Calculated properties

According to HSE06+SOC, an InAs/In0.625Al0.375P heterostructure, coherently strained to (001)-oriented InP has a conduction-band edge of In0.625Al0.375P above that of InAs of 0.975 eV, a valence-band edge of InAs above that of In0.625Al0.375P of 0.643 eV, a calculated bandgap of InAs of 0.319 eV and a calculated bandgap of In0.625Al0.375P of 1.937 eV.